Computed values

Ge$_{2}$O$_{3}$F$_{2}$ (space group P$\bar{1}$) / DFT (r2SCAN) / rms displacement of F along the a axis at 298 K 0.079 Å / r.m.s. amplitude of vibration of fluorine parallel to the b axis at 298 K 0.078 Å / rms vibrational amplitude of fluorine in the c direction at 298 K 0.076 Å
ZrNBr (space group Pmmn) / r²SCAN+rVV10 / rms displacement of Br along the a axis at 298 K 0.095 Å / r.m.s. amplitude of vibration of bromine parallel to the b axis at 298 K 0.192 Å / rms vibrational amplitude of bromine in the c direction at 298 K 0.103 Å
PrIr2B2 (space group Fddd) / DFT (r2SCAN) / rms displacement of B along the a axis at 298 K 0.096 Å / r.m.s. amplitude of vibration of boron parallel to the b axis at 298 K 0.078 Å / rms vibrational amplitude of boron in the c direction at 298 K 0.083 Å
CaAsP (space group C2) / DFT (r2SCAN) / rms displacement of P along the a axis at 298 K 0.093 Å / r.m.s. amplitude of vibration of phosphorus parallel to the b axis at 298 K 0.096 Å / rms vibrational amplitude of phosphorus in the c direction at 298 K 0.096 Å
Pt$_{2}$GaCrO$_{8}$ (space group Cmmm) / DFT (r2SCAN) / rms displacement of Cr along the a axis at 298 K 0.058 Å / r.m.s. amplitude of vibration of chromium parallel to the b axis at 298 K 0.058 Å / rms vibrational amplitude of chromium in the c direction at 298 K 0.050 Å / rms displacement of O along the a axis at 298 K 0.079 Å / r.m.s. amplitude of vibration of oxygen parallel to the b axis at 298 K 0.069 Å / rms vibrational amplitude of oxygen in the c direction at 298 K 0.059 Å
Zn$_{3}$MnSe$_{4}$ (space group I$\bar{4}$2m) / DFT (r2SCAN) / rms vibrational amplitude of zinc in the c direction at 298 K 0.115 Å / u$_{rms}$ of Zn perpendicular to c at 298 K 0.116 Å / rms vibrational amplitude of manganese in the c direction at 298 K 0.116 Å / u$_{rms}$ of Mn perpendicular to c at 298 K 0.115 Å / rms vibrational amplitude of selenium in the c direction at 298 K 0.100 Å / u$_{rms}$ of Se perpendicular to c at 298 K 0.101 Å
Ba$_{5}$SnTe$_{6}$ (space group C2/m) / r²SCAN+rVV10 / rms displacement of Ba along the a axis at 298 K 0.118 Å / r.m.s. amplitude of vibration of barium parallel to the b axis at 298 K 0.118 Å / rms vibrational amplitude of barium in the c direction at 298 K 0.119 Å / rms displacement of Sn along the a axis at 298 K 0.173 Å / r.m.s. amplitude of vibration of tin parallel to the b axis at 298 K 0.170 Å / rms vibrational amplitude of tin in the c direction at 298 K 0.179 Å
YRhSi (space group Pnma) / DFT (r2SCAN) / rms displacement of Y along the a axis at 298 K 0.073 Å / r.m.s. amplitude of vibration of yttrium parallel to the b axis at 298 K 0.078 Å / rms vibrational amplitude of yttrium in the c direction at 298 K 0.075 Å / rms displacement of Rh along the a axis at 298 K 0.073 Å / r.m.s. amplitude of vibration of rhodium parallel to the b axis at 298 K 0.070 Å / rms vibrational amplitude of rhodium in the c direction at 298 K 0.078 Å
AcOBr (space group P4/nmm) / DFT (r2SCAN) / rms vibrational amplitude of actinium in the c direction at 298 K 0.090 Å / u$_{rms}$ of Ac perpendicular to c at 298 K 0.073 Å / rms vibrational amplitude of oxygen in the c direction at 298 K 0.102 Å / u$_{rms}$ of O perpendicular to c at 298 K 0.083 Å / rms vibrational amplitude of bromine in the c direction at 298 K 0.110 Å / u$_{rms}$ of Br perpendicular to c at 298 K 0.111 Å
β-cadmium uranate / DFT (r2SCAN) / rms displacement of Cd along the a axis at 298 K 0.091 Å / r.m.s. amplitude of vibration of cadmium parallel to the b axis at 298 K 0.079 Å / rms vibrational amplitude of cadmium in the c direction at 298 K 0.077 Å / rms displacement of U along the a axis at 298 K 0.068 Å / r.m.s. amplitude of vibration of uranium parallel to the b axis at 298 K 0.090 Å / rms vibrational amplitude of uranium in the c direction at 298 K 0.051 Å
βII-lithium iron silicate / r²SCAN+U / rms displacement of Li along the a axis at 298 K 0.100 Å / r.m.s. amplitude of vibration of lithium parallel to the b axis at 298 K 0.099 Å / rms vibrational amplitude of lithium in the c direction at 298 K 0.108 Å / rms displacement of Fe along the a axis at 298 K 0.075 Å / r.m.s. amplitude of vibration of iron parallel to the b axis at 298 K 0.091 Å / rms vibrational amplitude of iron in the c direction at 298 K 0.097 Å
BaAuSF (space group Cmme) / DFT (r2SCAN) / rms displacement of Ba along the a axis at 298 K 0.099 Å / r.m.s. amplitude of vibration of barium parallel to the b axis at 298 K 0.101 Å / rms vibrational amplitude of barium in the c direction at 298 K 0.104 Å / rms displacement of Au along the a axis at 298 K 0.118 Å / r.m.s. amplitude of vibration of gold parallel to the b axis at 298 K 0.137 Å / rms vibrational amplitude of gold in the c direction at 298 K 0.110 Å
ZnAl2Te2Se2 (space group P1) / r²SCAN+rVV10 / rms displacement of Zn along the a axis at 298 K 0.118 Å / r.m.s. amplitude of vibration of zinc parallel to the b axis at 298 K 0.116 Å / rms vibrational amplitude of zinc in the c direction at 298 K 0.117 Å / rms displacement of Al along the a axis at 298 K 0.107 Å / r.m.s. amplitude of vibration of aluminum parallel to the b axis at 298 K 0.106 Å / rms vibrational amplitude of aluminum in the c direction at 298 K 0.102 Å
CaTi4(PO4)6 (space group R-3) / DFT (r2SCAN) / rms vibrational amplitude of oxygen in the c direction at 298 K 0.108 Å / u$_{rms}$ of O perpendicular to c at 298 K 0.104 Å
ZrVO$_{4}$ (space group P2/c) / r²SCAN+U / rms displacement of Zr along the a axis at 298 K 0.059 Å / r.m.s. amplitude of vibration of zirconium parallel to the b axis at 298 K 0.055 Å / rms vibrational amplitude of zirconium in the c direction at 298 K 0.055 Å / rms displacement of V along the a axis at 298 K 0.053 Å / r.m.s. amplitude of vibration of vanadium parallel to the b axis at 298 K 0.057 Å / rms vibrational amplitude of vanadium in the c direction at 298 K 0.059 Å
rubidium neodymium tetraphosphate (space group C2/c) / DFT (r2SCAN) / rms displacement of P along the a axis at 298 K 0.076 Å / r.m.s. amplitude of vibration of phosphorus parallel to the b axis at 298 K 0.090 Å / rms vibrational amplitude of phosphorus in the c direction at 298 K 0.083 Å / rms displacement of O along the a axis at 298 K 0.107 Å / r.m.s. amplitude of vibration of oxygen parallel to the b axis at 298 K 0.115 Å / rms vibrational amplitude of oxygen in the c direction at 298 K 0.111 Å